Formula, Symmetry, Case, Functional, Remark, Result
RhI(CO)3 → Rh(CO)3 + I (gas phase), -, -, ωB97M-V//ωB97X-D3(BJ), not checked against measurements, dissociation energy at 0 K 2.67 eV
bare GaAs(111)B surface in its (2×2) phase, -, "reaction In(CH3)3(g) → In(CH3)2* + CH3* (dissociative adsorption) at two atoms of one trimer (bare As and bare As), 1.66 nm² surface cell", r2SCAN+rVV10, not checked against measurements; other bonds change too, E(product) − E(separated reactants) -0.01 eV
GaN, -, "silicon at the nitrogen position, μ_tot(q = +1) = 2 μB, μ_tot(q = 0) = 1 μB", hybrid DFT (HSE06), "one charge is never the lowest (negative U); the same atoms are lower as another defect; such barriers missed their lab check, and real ones can be far lower", Marcus barrier for conduction-band electron capture by the +1 charge state 1.03 eV; Marcus activation energy for hole capture by the defect in charge state 0 0.22 eV
encounter complex of CuCl and SiCl2 preceding the gas-phase insertion that yields Cu(SiCl3), -, S = 0, ωB97M-V//ωB97X-D3(BJ), not checked against measurements, relative enthalpy ΔH at 298 K (isolated reactants taken as zero) -140.0 kJ mol⁻¹
Sc2RuIn, P4/mmm, -, r2SCAN+SOC, not checked against measurements, electron-phonon coupling strength λ 0.208; transport electron-phonon coupling constant λ_tr along a 0.234; transport electron-phonon coupling constant λ_tr along c 0.221; ω_log 15.8 meV
Ge, Fd-3m, "As on Ge's site at the 30° Shockley partial, Burgers vector 1/6⟨112⟩, line along ⟨110⟩, glide plane (111), core structure: glide set, with its core atoms paired along the line, one defect per 16.1 Å of line", dielectric-dependent r2SCAN hybrid on r2SCAN geometries, the same calculation in r2SCAN missed its lab check in Si; an electronic state is unsure, "defect–dislocation interaction energy at defect charge q = +1, with attraction counted as positive 0.17 eV"
"In-Ga-Zn oxide (amorphous, 3:1:2 metal atomic ratio)", -, "In atom (bonded to 5 O; to 6 O without the defect; 2.06 Å from the defect) at an O vacancy (charge +2; the missing O was bonded to 1 In, 2 Ga and 1 Zn; nearest metals Zn at 2.0 Å, In at 2.1 Å, Ga at 2.2 Å, Ga at 2.3 Å and In at 3.7 Å)", LAK on r2SCAN geometries, "such values missed their lab check, which had only other elements; a learned potential made the glass; includes a lasting rearrangement of the glass", ¹¹⁵In nuclear quadrupole coupling constant (C_Q) -327 MHz
low-density amorphous InGaZnO4 (4.75 g/cm³), -, "O atom (neighbours Ga at 1.86 Å (which has 4 O), Zn at 1.99 Å (4 O), In at 2.13 Å (5 O); 1.7 Å from the defect) at an O vacancy (charge +2; the missing O was bonded to 1 In, 1 Ga and 1 Zn; nearest metals Zn at 2.0 Å, In at 2.3 Å, Ga at 2.9 Å, Zn at 3.2 Å and Ga at 3.3 Å)", LAK on r2SCAN geometries, such values missed their lab check; a learned potential made the glass, C_Q (e²qQ/h) of ¹⁷O 5.29 MHz; η_Q 0.47
antipolar Pbca phase of HfO2 with 6.25% cation-site Ta and 3.12% anion-site N substitution, -, "fully relaxed, single Hf30Ta2O62N2 SQS", HSE06 on r2SCAN+rVV10 geometries, not checked against measurements, ΔE vs. Pca2_1 -12.4 meV per formula unit
bare Cu(111), -, "reaction HfCp(NMe2)3 → C11H22HfN3* + H* (by C-H scission; HfCp(NMe2)3 = (cyclopentadienyl)tris(dimethylamido)hafnium) at a full inhibitor layer of 2,2,6,6-tetramethyl-3,5-heptanedione (enol) (bound by Hthd → C11H19O2* + ½ H2; 1.3 per nm²), less one molecule per cell,, 1.48 nm² cell, gas at 10 Pa", transition-state theory on optB88-vdW//r2SCAN+rVV10, "not checked against measurements; a product has no bond to the surface, and might desorb; the inhibitors move aside, over an unknown barrier; with estimated vibrations", "log k_b (base 10, backward reaction, s⁻¹) at 250 °C 10.7"
"(benzene)(1,3-cyclohexadiene)ruthenium adsorbed on amorphous SiO2 with 4.1 OH per nm²", -, "not dissociated, surface concentration 0.69E14 cm-2", r2SCAN+rVV10, "this method missed its lab check; one small patch, and a learned potential made the glass; the surface is metastable, as it has a lower form", adsorption energy E_ads (negative = exothermic) -1.07 eV
a-InZnO (In:Zn = 2:1), -, "O atom (bonded to 3 In and 1 Zn; 2.79 Å from the defect) at interstitial H (charge +1; as a hydroxyl; nearest metals In at 2.6 Å, Zn at 2.6 Å, In at 2.7 Å, In at 3.1 Å and In at 3.2 Å)", HSE06 on r2SCAN geometries, such values missed their lab check; a learned potential made the glass; includes a lasting rearrangement of the glass, C_Q (e²qQ/h) of ¹⁷O -3.89 MHz
the gas-phase reaction Si(NMe2)3(NEt2) → Si(NHEt)(NMe2)3 + C2H4, -, -, ωB97M(2)//PBE0-D3(BJ), not checked against measurements, "ΔH^‡(298 K), single step 284.5 kJ mol⁻¹"
the gas-phase abstraction AlH(CH3)2 + OH → AlH(CH2)(CH3) + H2O, -, -, transition-state theory with Eckart tunneling on ωB97M-V//ωB97X-D3(BJ), "in ωB97M-V at 300 °C it's limited by collisions, so only an upper bound; overstated, as the saddle lies below the reactants; the pair may be trapped as a complex", base-10 logarithm of the limiting high-pressure rate constant k_∞ in cm³ molecule⁻¹ s⁻¹ at 100 °C -9.2; base-10 logarithm of the limiting high-pressure rate constant k_∞ in cm³ molecule⁻¹ s⁻¹ at 200 °C -9.2; base-10 logarithm of the limiting high-pressure rate constant k_∞ in cm³ molecule⁻¹ s⁻¹ at 300 °C -9.1; base-10 logarithm of the limiting high-pressure rate constant k_∞ in cm³ molecule⁻¹ s⁻¹ at 400 °C -9.1
Ta-doped Σ9 (114)[1-10] symmetric tilt grain boundary in bcc Mo, -, "dopant on Mo site, 2.37 dopant atoms/nm²", LAK + Landauer transport, the same calculation in r2SCAN missed its lab check on pure metals' clean boundaries; may not be converged, solute-induced increase in specific grain boundary resistance -0.055 fΩ m²; ASR (area-specific resistance) 0.904 fΩ m²; R̄ 51.7 %; conductance per area from the Landauer formula 0.5720 ×10¹⁵ S/m²
the gas-phase dissociative electron attachment e⁻ + Nb(OMe)2 → Nb(OMe)⁻ + OCH3, -, -, B2GP-PLYP-D3(BJ)//ωB97X-D3(BJ), not checked against measurements, 0 K thermochemical limit for the reaction 4.76 eV
electron-induced ion-pair dissociation of gaseous W(CO)2(NH3) into CO⁺ and W(CO)(NH3)⁻, -, -, PBE0-D3(BJ)//ωB97X-D3(BJ), not checked against measurements, 0 K thermochemical limit for the reaction 15.76 eV
A-La2O3, -, silver interstitial, DD-RSH-CAM, a lower state may be missing; less sure for a partly filled d or f shell; r2SCAN misplaces the host's 4f levels; a charge may not be stable; the host's gap may be too wide; this method missed its lab check, triple donor level (3+/2+) above E_v 1.12 eV; triple donor level (3+/2+) below E_c 5.16 eV; double donor level (2+/+) above E_v 1.29 eV; double donor level (2+/+) below E_c 5.00 eV
pristine (001) facet of monoclinic-phase HfO2, -, "ordered monolayer of the thiol C6H6S (R-SH → RS* + H*, R = phenyl, H* on a surface anion), Γ = 3.79 molecules nm⁻², 2/cell", BEEF-vdW on rev-vdW-DF2 geometries, this kind of calculation missed its lab check; such changes were mostly too negative, "vacuum level shift ΔE_vac on coating, excluding band bending -1.20 eV"
"AlN:Sc (25 cat%), layered hexagonal structure with the layers fixed flat", -, "epitaxial constraint: wurtzite-phase (0001), biaxial strain 0%, single quasirandom configuration, Al36Sc12N48", HSE06 on r2SCAN+rVV10 geometries, this method missed its lab check, calculated band gap (counting any defect levels) 2.80 eV
β-Ga2O3, C2/m, "defect pair of chlorine at the oxygen position and nitrogen at the oxygen position, most stable configuration of each charge state", hybrid DFT (HSE06), the pair may not be bound; not checked against measurements, "Ω_rel for q = +2 with E_F at the valence-band maximum 14.5 Å³; charge-state +2 relaxation volume, Fermi level pinned to the conduction band edge 29.3 Å³; biaxial strain coefficient of the formation energy ((001) plane, tensile strain positive) in charge state +2, Fermi energy at the valence-band maximum -302 meV/%; strain sensitivity of the charged-state formation energy at the VBM, q = +2, uniaxial tensile stress along [100], signed per unit tensile strain -108 meV/%"
"wurtzite AlN alloyed with Zn and V at 33.3% and 16.7% of the cation sites, respectively", -, "stress-free, one Al24Zn16V8N48 SQS, homogeneous ferroelectric reversal along the path through the layered-hexagonal nonpolar reference", r2SCAN+rVV10, not checked against measurements, "energy barrier for polarization reversal 178.5 meV per formula unit; ΔE(reversed − initial), same dopant site occupancy 2.1 meV per formula unit; ferroelectric polarization P_s along c, half of the total reversal 2P_s 133.8 μC/cm²"
gaseous RhO2, -, name: rhodium dioxide, ωB97M-V//ωB97X-D3(BJ), -, energy change of the anion on relaxation from the neutral geometry -0.08 eV
platinum ad-atom on a single freestanding sheet of 2H-phase WSe2, -, -, dielectric-dependent range-separated hybrid r2SCAN, such values missed their lab check, acceptor ionization energy (0/−) 2.37 eV; acceptor level (0/−) below E_c 0.21 eV; charge-state transition energy E(0/-1) on the absolute vacuum scale -3.40 eV